## WOF* → WF* + O* on Si-terminated tetragonal WSi$_{2}$(112) with 9.6 O/nm² preadsorbed, 1.24 nm² surface supercell
r²SCAN+rVV10//rev-vdW-DF2 results
remark: the same calculation in rev-vdW-DF2 missed its lab check on clean surfaces' barriers; the surface itself rearranges; the layer rearranges into a lower form than its reference; an adsorbed state may be short-lived; the layer has a lower arrangement that the search missed; the barrier may be too high, as the path starts above the reactants' lowest state; the saddle has no imaginary mode on a rigid slab; the layer rearranges into a higher form than its reference, and a lower one may exist; the search may have missed a lower arrangement of the layer; may include a further rebuilding of the surface; the barrier may be too low, as DFT didn't follow the whole path
E$_{a}$ of the reverse step, with the products adsorbed apart as the reference: 2.37 eV

## Zr substituting for one Ru atom at a depth of 0.3 Å in Ru(10$\bar{1}$1)
RPBE on rescaled rev-vdW-DF2 geometries results
remark: the same calculation in rev-vdW-DF2 missed its lab check on pure metals
ΔE$_{sub}$ (Zr from Zr(s), Ru to Ru(s)): -1.34 eV
segregation energy relative to the equivalent site 4.4 Å below the surface (negative if this site is favored): -0.95 eV